Task: estimate the rev-vdW-DF2 result for the band of the Si-O stretch of OH bonded to Si (mixed with the bend of OH bonded to Si; motion of the slab's own bonds; the lower in wavenumber of 2 such; 2 modes per cell) at the reacting site after the step O-H* + MoOCl4 → O-MoOCl3* + HCl on hydroxylated α-cristobalite SiO2(101) (single silanols, 4.9 OH/nm²) (computational cell 1.6 nm² in area) (remark: such values missed their lab check in r2SCAN+rVV10; the product may have lower forms; less sure, as it couples to atoms that were held).
Answer: intensity-weighted average harmonic wavenumber 863 1/cm